the gas-phase reaction ZnMe2 + H2O → ZnMe(OH) + CH4
functional: transition-state theory on r²SCAN-D4//PBE0-D3(BJ)
remark: not checked against measurements; the barrier from the reactants' complex may be much higher
decadic logarithm of the rate per molecule (s⁻¹) at T = 200 °C with 100 Pa of the co-reactant: -3.4
decadic logarithm of the rate per molecule (s⁻¹) at T = 300 °C with 100 Pa of the co-reactant: -2.1
decadic logarithm of the rate per molecule (s⁻¹) at T = 400 °C with 100 Pa of the co-reactant: -1.2

gas-phase reaction Rh(Me-amd)(C2H4)2 + NH3 → Rh(NH2)(C2H4)2 + HMe-amd, Me-amd: N,N'-dimethylacetamidinato
functional: transition-state theory on ωB97M(2)//PBE0-D3(BJ)
remark: not checked against measurements; the saddle lies below the separated products; the barrier from the reactants' complex may be much higher
decadic logarithm of the rate per molecule (s⁻¹) at T = 200 °C with 100 Pa of the co-reactant: -7.3
decadic logarithm of the rate per molecule (s⁻¹) at T = 300 °C with 100 Pa of the co-reactant: -4.5
decadic logarithm of the rate per molecule (s⁻¹) at T = 400 °C with 100 Pa of the co-reactant: -2.5